Calculated properties

| formula | system | functional | remark | result |
|---|---|---|---|---|
| amorphous indium-zinc oxide (5:1 In:Zn) | O atom (bonded to 3 In and 1 Zn; 3.86 Å from the defect) at an O vacancy (charge +2; the missing O was bonded to 4 In; nearest metals In at 2.3 Å, In at 2.7 Å, In at 2.7 Å, In at 2.8 Å and In at 3.4 Å) | DFT (r2SCAN) | not checked against measurements; a learned potential made the glass; without the cell's charged background, about 0.2 eV higher per unit of positive charge; with the core hole its sign may differ | O 1s binding energy shift without final-state effects, relative to the O average in the defect-free film -0.19 eV; initial-state chemical shift of the O 1s XPS binding energy from the same atom's defect-free value -0.23 eV |
| AlN | antisite aluminum on the nitrogen sublattice, spin state with total moment 1 μB for defect charge -1 and 0 μB for defect charge -2 | DFT (r2SCAN) | such values missed their lab check | energy released on relaxing charge state -1 from the equilibrium geometry of charge state -2 to its own 0.66 eV; Huang–Rhys factor in charge state -1, starting from the geometry of charge state -2 12; ħω_eff, charge state q = -1, along the -1/-2 configuration coordinate 43 meV; energy released on relaxing charge state -2 from the equilibrium geometry of charge state -1 to its own 0.65 eV; Huang–Rhys factor in charge state -2, starting from the geometry of charge state -1 12; ħω_eff, charge state q = -2, along the -1/-2 configuration coordinate 43 meV |
| α-cristobalite SiO2(101) with 4.9 single silanols per nm² | band of the bend of OH bonded to Si (mixed with the Si-O stretch of OH bonded to Si; motion of the slab's own bonds; the 3rd highest in wavenumber of 3 such; one mode per cell) at the reacting site after the step O-H* + SiPh(OMe)3 → O-SiPh(OMe)2* + MeOH, 1.6 nm² cell | rev-vdW-DF2 | not checked against measurements; the product may have lower forms | integrated IR absorption intensity per cell, polarised along the surface normal 0.4 km/mol |
| cubic diamond (C) | complex of a substitutional germanium impurity and a hydrogen interstitial defect, net magnetization 1 μB (q = 0), 0 μB (q = -1), metastable geometry for q = 0 | DD-r2SCAN | the pair isn't bound at some charges | ΔQ (0/-1) 0.44 amu^½ Å; maximum ionic displacement between the 0 and -1 charge states 0.07 Å |
| the reaction CoH(PF3)4* → CoH(PF3)3* + PF3* on Co(0001) | - | harmonic transition-state theory on optB88-vdW//rev-vdW-DF2 | the same calculation in rev-vdW-DF2 missed its lab check on barriers; it probably has a faster way to split; the saddle is mainly another motion than the bond's breaking | log10 of the forward rate constant in s⁻¹ at 200 °C 6.8; log10 of the forward rate constant in s⁻¹ at 300 °C 7.7; log10 of the forward rate constant in s⁻¹ at 400 °C 8.4; base-10 logarithm of the per-site reverse rate constant in s⁻¹ at 300 °C and unit coverages -10.9; log10 of the reactive sticking coefficient at 300 °C -3.4 |
| hydroxylated (0001) surface of α-Al<sub>2</sub>O<sub>3</sub> with a bridging OH density of 15.3 nm⁻² | reaction (O)2AlEt* + H2O → (O)2Al(OH)* + C2H6 (co-reactant's ligand exchange; following O-H* + AlEt3 → O-AlEt2* + C2H6 and then O-H* + O-AlEt2* → (O)2AlEt* + C2H6; the grafted Al is bonded to two O and one OH of the surface), surface cell area 1.37 nm² | ωB97M-V//r2SCAN+rVV10 | not checked against measurements | precursor-state adsorption energy before reaction (negative = bound) -0.61 eV; reaction energy after desorption of the gaseous product, relative to the separated reactants -1.52 eV; E<sub>rxn</sub> with the gaseous product still adsorbed, relative to the separated reactants -1.79 eV; desorption energy of the gaseous product 0.27 eV |
| the gas-phase insertion YCl3 + SiF2 → Y(SiClF2)Cl2 | - | transition-state theory with Eckart tunneling on ωB97M-V//ωB97X-D3(BJ) | this method missed its lab check on rates; overstated, as the saddle lies below the reactants; may be far slower at low pressure | common logarithm of the high-pressure limiting rate coefficient in cm³ molecule⁻¹ s⁻¹ at 100 °C -12.7; common logarithm of the high-pressure limiting rate coefficient in cm³ molecule⁻¹ s⁻¹ at 200 °C -13.1; common logarithm of the high-pressure limiting rate coefficient in cm³ molecule⁻¹ s⁻¹ at 300 °C -13.3; common logarithm of the high-pressure limiting rate coefficient in cm³ molecule⁻¹ s⁻¹ at 400 °C -13.4 |
| vacancy on the Si site near the SiO<sub>2</sub>-on-4H-SiC(1-100) interface | 4H-SiC side of interface 2, depth 3.8 Å, site with 4 C neighbors | TASK | one site in one model; a metastable level in HSE06; the defect moves or rebonds away from this site; the same calculation in HSE06 missed its lab check | (0/-1) charge transition level above the VBM of 4H-SiC 1.20 eV |
| interface model of orthorhombic Hf<sub>0.5</sub>Zr<sub>0.5</sub>O<sub>2</sub>(100) on a-SiO<sub>2</sub> | O atom (bonded to 1 Zr at 2.05 Å, 2 Hf at 2.08 to 2.20 Å and 1 La at 2.73 Å; bonded to the added La; 2.8 Å into the orthorhombic Hf0.5Zr0.5O2 from the interface) at an O vacancy with 2 La in place of Zr and Hf beside it (charge 0; 0.8 Å into the orthorhombic Hf0.5Zr0.5O2 from the interface) in a stack | HSE06 ΔSCF | atoms' shifts narrowly missed their lab check; one small model of the interface; the alloy is an ordered stand-in | O 1s XPS shift relative to the mean line of pristine orthorhombic Hf<sub>0.5</sub>Zr<sub>0.5</sub>O<sub>2</sub> -0.24 eV |
| amorphous indium gallium zinc oxide with an atomic ratio of In:Ga:Zn = 2:1:3 | O atom (bonded to 2 In, 1 Ga and 1 Zn at 1.85 to 2.50 Å), pristine, quenched model 4 | DFT (r2SCAN) | such values missed their lab check; a learned potential made the glass; the sign means little, as η is near 1 | ¹⁷O C_Q 3.88 MHz; η (EFG) 0.98 |
| bare Mo(110) | C atom (bonded to 3 H and C; one of 4 alike) of intact adsorbed Hf(NEtMe)4, coverage 0.65 per nm² | r2SCAN ΔSCF on r2SCAN+rVV10 geometries | not checked against measurements; a charge-transfer final state, so the main line may lie higher | core-level C 1s binding-energy shift (relative to C bonded to 3 H and C in gaseous Hf(NEtMe)4, after adding the adsorbate-free surface's work function) -0.03 eV; final-state (screening) part of the C 1s shift (relative to C bonded to 3 H and C in gaseous Hf(NEtMe)4, after adding the adsorbate-free surface's work function) -1.70 eV |
| reaction of H<sub>2</sub>O<sub>2</sub> with MoO<sub>2</sub>(OH)–OMoO<sub>2</sub>OH (model compound for MoO<sub>3</sub>) in water that cleaves the Mo–O linkage but not the reagent's O–O bond | explicit solvation by 3 further H2O, 1 mol dm⁻³ etchant, mechanism in which the metal first coordinates the new ligand | PBE0-D3(BJ)/SMD//B3LYP-D4 | this method missed its lab check; includes the metal's uptake of water; the metal may hold too few waters; forms with a further bridge, which can be much lower, were left out | free energy of intermediate 3 with respect to the isolated reactants at 25 °C (bond not yet cleaved, metal bearing a new group other than water) 9.7 kJ mol⁻¹; ΔG(TS4) vs. separated reactants (Mo–O cleavage, 25 °C) 28.3 kJ mol⁻¹; Gibbs free energy change from the separated reactants to the product complex at 25 °C 10.0 kJ mol⁻¹ |
| CH<sub>2</sub>OH on Cp-precovered Rh(111) (1.9 Cp/nm²) | 1.57 nm² surface supercell | RPBE//rev-vdW-DF2 | the same calculation in rev-vdW-DF2 missed its lab check on clean surfaces; the clean surface's cell may differ in width | coverage-induced change in adsorption energy from the clean surface (positive if weaker) 0.16 eV |
| O-atom adlayer on Mo<sub>3</sub>Si(110) (Si-terminated) | O coverage of 10.3 atoms/nm² | r2SCAN+rVV10 on rescaled rev-vdW-DF2 geometries | the same calculation in rev-vdW-DF2 missed its lab check on pure metals | average O adsorption energy referenced to gaseous H<sub>2</sub>O less H<sub>2</sub>, negative if exothermic -0.84 eV |
| aqueous conversion of [Zn(C5H7NO4)(H2O)3] (trigonal bipyramidal, singlet, ligand bound by 1 amine N and 1 carboxyl O) to [Zn(C5H7NO4)(H2O)] (tetrahedral, singlet, ligand bound by 1 amine N and 2 carboxyl O) | balanced by liquid water; ligand, in any protonation state: L-glutamate | ωB97M-V/SMD//B3LYP-D4 with no outer waters | not checked against measurements | change in standard Gibbs free energy at 25 °C -4.5 kJ mol⁻¹ |
| reaction ScCp2Cl* → ScCp2* + Cl* on Al/Sc-terminated Al3Sc(111) precovered with 15.3 Al per nm² | 2.03 nm² surface supercell | rev-vdW-DF2 | this method missed its lab check on clean surfaces' barriers; the surface itself rearranges; the layer rearranges into a higher form than its reference, and a lower one may exist; only an estimate, as no saddle converged; it binds differently on the clean surface | transition-state destabilization relative to the clean surface, both energies referenced to the gas (positive = less stable) 0.21 eV |
| hydroxylated monoclinic HfO2(-111), with 2.3 terminal OH, 2.3 bridging OH and 2.3 H2O per nm² | surface Hf atom (bonded to 6 O, and to N of the adsorbate; 1.9 Å below the adsorbate-free surface's top heavy atom) beside reacted Hf(NMe2)4 (split into C6H19HfN3 (with H from the slab, on Hf and O) and C2H7N (with H from the slab, with no bond to the surface)), coverage 0.76 per nm² | PBEsol ΔSCF on r2SCAN+rVV10 geometries | its lab check passed, but had no case like this; its calibration, in a metal, may not carry over; other products may be lower; less sure for a transition metal in a compound | Hf 4f7/2 BE (vs. E<sub>vac</sub> of the adsorbate-free surface, one-point calibration to experiment) 20.43 eV |
| Si-H bond cleavage in Si(SiH<sub>3</sub>)<sub>3</sub>-H (Si cluster model) by aqueous HF | cluster-continuum, 1 added explicit waters, etchant at 1 M, direct pathway without adduct intermediate | r2SCAN-D4/SMD//B3LYP-D4 | this method missed its lab check | complexation free energy at 25 °C (reactant complex minus separated reactants) 24.1 kJ mol⁻¹; free energy change at 25 °C from the separate reactants to the transition state for Si-F bond making, Si-H bond breaking and 2 H transfers 139.0 kJ mol⁻¹; Gibbs free energy change from the separated reactants to the product complex at 25 °C -23.0 kJ mol⁻¹ |
| wz-GaN:Zn,Hf with 8.33% Zn and 8.33% Hf as percentages of all cation sites | biaxially strained (0%) (0001) film, single Ga<sub>40</sub>Zn<sub>4</sub>Hf<sub>4</sub>N<sub>48</sub> SQS, coherent polarization reversal through the layered hexagonal phase | r2SCAN+rVV10 | not checked against measurements | ΔE<sub>sw</sub> (switching barrier) 451.3 meV per formula unit; energy of the switched state relative to the initial state, with the dopant sites unchanged 1.1 meV per formula unit; c-axis spontaneous polarization, half the polarization change on switching 127.6 μC/cm² |
| amorphous HfSiO4 | reaction Si-O + CH3OH → Si-OCH3 + H-O of one molecule with one Si-O bond, at one 1.62 Å bond picked for a low transition state, with the attacked Si bonded to 4 O, and the leaving O to 1 Si and 2 Hf at angles of 93° and 171° to the bond, with the molecule beside it, before it reacts | r2SCAN+rVV10 | a learned potential made the glass; other bonds change too | Bader charge on the attacked Si atom 3.25 e; Bader charge on the leaving O atom -1.50 e; Bader charge on the O atom of the molecule -1.25 e; partial charge (Bader) on the transferred H 0.66 e |
| romarchite (SnO) | missing oxygen atom, spin state with total moment 0 μB for defect charge +2 and 1 μB for defect charge +1 | DD-r2SCAN | one charge is never the lowest (negative U); from an extrapolated curve; such values missed their lab check | energy released on relaxing charge state +1 from the equilibrium geometry of charge state +2 to its own 0.69 eV; Huang–Rhys factor in charge state +1, starting from the geometry of charge state +2 35 |
| reaction SiH<sub>2</sub>I<sub>2</sub>* → SiH<sub>2</sub>I* + I* on Si-terminated tetragonal MoSi<sub>2</sub>(112) precovered with 9.7 CO per nm² | 1.24 nm² surface supercell | r2SCAN+rVV10//rev-vdW-DF2 | the same calculation in rev-vdW-DF2 missed its lab check on clean surfaces' barriers; the layer has a lower arrangement that the search missed; the barrier may be too high, as the path starts above the reactants' lowest state; the surface itself rearranges; counts from the reactant's rearranged layer; the top may be too high, as its layer is in a higher form than the reactant's; may include a further rebuilding of the surface; it binds differently on the clean surface | transition-state destabilization relative to the clean surface, both energies referenced to the gas (positive = less stable) 2.00 eV |
| Bi-decorated Mo(110)–bcc Ta(110) coincidence interface | areal solute density 1/0.63 nm⁻², commensurate 9:8 surface cells, θ = 19.5°, ε(Ta) = 1.1%, 1.1% | DFT (PBEsol) | the same calculation in r2SCAN missed its lab check; an idealized interface, with no sites tried inside the Ta; an atom of the conductor has entered the other material | Rice-Wang ΔW<sub>sep</sub> per solute, solute retained on the cleaved Mo surface (< 0 embrittling) -4.91 eV |
| complex formation in water (C<sub>2</sub>H<sub>5</sub>NO<sub>2</sub> + [TiO(OH)<sub>4</sub>]²⁻ → [TiO(C<sub>2</sub>H<sub>3</sub>NO<sub>2</sub>)(OH)<sub>2</sub>]²⁻ + 2 H<sub>2</sub>O) | ligand, in any protonation state: acetohydroxamate | ωB97M-V/SMD//B3LYP-D4 with 12 explicit outer waters | not checked against measurements, and ωB97M-V/SMD's mean absolute error on binding constants is 2.5 log units | common logarithm of the reaction equilibrium constant at 25 °C 6.5; ΔG° of reaction at 25 °C -37.2 kJ mol⁻¹ |
| amorphous indium-gallium oxide (2:1 In:Ga) | Ga atom (bonded to 4 O; 3.62 Å from the defect) at an O vacancy holding one H (charge +1; as H on metal; the missing O was bonded to 4 In; nearest metals In at 2.2 Å, In at 2.2 Å, In at 2.5 Å, In at 2.6 Å and Ga at 3.6 Å) | LAK on r2SCAN geometries | such values missed their lab check; a learned potential made the glass | gallium-71 quadrupolar coupling C_Q 21.1 MHz |
| Si<sub>3</sub>H<sub>8</sub>* → SiH<sub>3</sub>SiHSiH<sub>3</sub>* + H* on Si-terminated RhSi(011) (MnP type, b < a < c) with 8.8 Cl nm⁻² preadsorbed | 1.58 nm² surface supercell | harmonic transition-state theory on optB88-vdW//rev-vdW-DF2 | the same calculation in rev-vdW-DF2 missed its lab check on clean surfaces' barriers; an adsorbed state may be short-lived; the barrier may be far too high, as the path may not begin at the reactant's lowest pose; the layer rearranges into a higher form than its reference, and a lower one may exist; the barrier may be too low, as DFT didn't follow the whole path | base-10 logarithm of the per-site reverse rate constant in s⁻¹ at 300 °C and unit coverages -1.9 |
| 4H-SiC | complex of substitutional sulfur on the carbon site and a missing silicon atom, at the h site of Si and the k site of C, spin moment 1 μB in charge state +1 and 2 μB in charge state 0 | DD-r2SCAN | the spin is unsure; may be a broken-symmetry spin state | ΔQ (+1/0) 0.89 amu^½ Å; maximum ionic displacement between the +1 and 0 charge states 0.12 Å |
| hydroxylated rutile SnO<sub>2</sub>(110) with terminal OH at 4.7 nm⁻² and bridging OH at 4.7 nm⁻² | reaction O-ZnMe* + H2O → O-Zn(OH)* + CH4 (co-reactant's ligand exchange; following O-H* + ZnMe2 → O-ZnMe* + CH4; the grafted Zn is bonded to one O and one OH of the surface), surface cell area 1.29 nm² | transition-state theory on rev-vdW-DF2//r2SCAN+rVV10 | r2SCAN+rVV10 missed its lab check on barriers; sensitive to the slab's thickness | log k (base 10, s⁻¹) referenced to the adsorbed state, T = 300 °C 3.3; log k (base 10, s⁻¹) referenced to the adsorbed state, T = 400 °C 4.6 |
| ZnO | substitutional osmium on the zinc site, charge +1, spin 3/2, about Cs symmetry, nucleus: Zn with 4 O at 1.92 to 2.07 Å, 2.96 Å from the atom with the most spin, mean of 2 alike | hybrid DFT (HSE06) | the ground state is unsure | ⁶⁷Zn electric quadrupole coupling e²qQ/h 27.5 MHz; quadrupole asymmetry parameter 0.25; Voronoi atomic spin population ρ 0.005 electrons; l = 0 projected spin population in the atom's PAW sphere 0.003 electrons; N<sub>d</sub>↑ − N<sub>d</sub>↓ in the atom's PAW sphere 0.002 electrons |
| AlN with dual cation substitution by Ca (16.7%) and Ti (16.7%) in the layered-hexagonal (h-BN-type) phase, layers held planar | lattice-matched in plane to wurtzite (0001), biaxially strained by -3%, one SQS supercell (Al<sub>32</sub>Ca<sub>8</sub>Ti<sub>8</sub>N<sub>48</sub>) | r2SCAN+rVV10 | - | ECN(Al) 3.4; average bond length of Al 1.825 Å; ECN(Ca) 4.1; average bond length of Ca 2.246 Å; ECN(Ti) 3.8; average bond length of Ti 1.903 Å |
| amorphous indium gallium zinc oxide with an atomic ratio of In:Ga:Zn = 2:3:1 | O atom (neighbours In at 2.08 Å (which has 5 O), Ga at 2.11 Å (5 O), In at 2.14 Å (5 O), Zn at 2.14 Å (4 O); 2.79 Å from the defect) at an O vacancy (charge +2; the missing O was bonded to 1 In, 1 Ga and 1 Zn; nearest metals Zn at 2.3 Å, In at 2.4 Å, Ga at 2.6 Å, In at 3.0 Å and In at 3.2 Å), spectrum broadened by 1 eV, photon energies calibrated using the experimental ZnO peak | r2SCAN with a full core hole | not checked against measurements; a learned potential made the glass; includes a lasting rearrangement of the glass | O K-edge absorption intensity at the top of peak 1 of 2 (as a cross section) 0.78 Mb; peak absorption cross section at the oxygen K edge (2nd peak out of 2) 0.99 Mb |
| solid Sm(hfac)3(C3H4N2)2 (C3H4N2 has SMILES c1cn[nH]c1) | crystalline molecular solid, P21/c symmetry, primitive-cell Z = 4 | PBE0-D4//rev-vdW-DF2 | the same calculation in rev-vdW-DF2 missed its lab check on differences between like compounds | static-lattice sublimation energy 126.9 kJ mol⁻¹; approximate solid-to-gas enthalpy change at 298 K (static energy change − 2RT) 122.0 kJ mol⁻¹; D4 London dispersion contribution to the sublimation energy (no vibrations) 152.4 kJ mol⁻¹ |